{"formula": "CaCdNi2", "sg": "R-3m, No. 166", "xc": "MACE-MPA-0 (machine-learned potential)", "C44 [GPa]": 14.34, "Poisson's ratio from the Hill-averaged bulk and shear moduli": 0.330, "longitudinal wave velocity of the polycrystalline aggregate [km s⁻¹]": 3.731, "transverse wave speed c_T in a polycrystalline solid [km s⁻¹]": 1.878, "θ_D from elastic constants [K]": 230.3}
{"formula": "F3IZn2", "sg": "Cm, No. 8", "xc": "HSE06+D3", "softest optical mode frequency at q = 0 (negative if unstable) [1/cm]": 28.24}
{"formula": "W2MoPd", "sg": "P4/mmm", "xc": "HSE06", "formation enthalpy [eV atom⁻¹]": 0.29}
{"formula": "Cu2Eu2In", "sg": "Immm, No. 71", "xc": "PBEsol+SOC", "total magnetic moment per atom [μB per atom]": 2.76}